First-principles data

tetragonal (P42/nmc) phase of ZrO$_2$ with cation-site Sc on 3.12% of cation sites and anion-site F on 1.56% of anion sites, zero external stress, random alloy modelled by one Zr$_{31}$ScO$_{63}$F SQS / r2SCAN+rVV10 / Bader charge of Sc (average): 2.14 e / Bader charge of Zr (average): 2.70 e / Bader charge of O (average): -1.35 e / Bader charge of F (average): -0.82 e
H-covered Si(001)-2×1 with unrebonded SB steps, reaction Si3H8(g) + H* → SiH3* + Si2H6(g) (exchange with a surface group; the molecule's Si atom gives one of its own H atoms to the leaving group, and takes the surface's) at a surface Si atom at a step's edge, 4.73 nm² cell / HSE06-D3(BJ)//r2SCAN+rVV10 (remark: not checked against measurements) / ΔE$_{ads}$ before reaction (negative if bound): -0.53 eV / reaction energy after desorption of the gaseous product, relative to the separated reactants: -0.19 eV / energy of the adsorbed products relative to the separated reactants, before desorption: -0.57 eV / desorption energy of the gaseous product: 0.38 eV
interstitial phosphorus impurity at the Σ9 (114)[1$\bar{1}$0] symmetric tilt grain boundary in body-centred cubic tungsten, one phosphorus atom for every 0.21 nm² of grain boundary, elongated normal to it at 0 K with transverse dimensions constrained, 34-site bicrystal of least width 4.5 Å, boundaries separated by 13 Å, strain based on the clean bicrystal's length, positive values tensile / RPBE / σ$_{nn}$(ε = 0%): -13.8 GPa / σ$_{nn}$(ε = 3%): -1.0 GPa / σ$_{nn}$(ε = 6%): 9.4 GPa / σ$_{nn}$(ε = 9%): 16.9 GPa / σ$_{nn}$(ε = 12%): 23.5 GPa / σ$_{nn}$(ε = 13.5%): 25.8 GPa
CH$_2$CHCC on the mixed aluminum/cobalt-terminated CoAl (110) surface / rev-vdW-DF2 / total net Bader charge summed over the adsorbate atoms: -1.39 e / adsorbate-induced work function change, one adsorbate per 0.91 nm²: -0.48 eV / highest-frequency harmonic mode of the adsorbate: 3038 cm⁻¹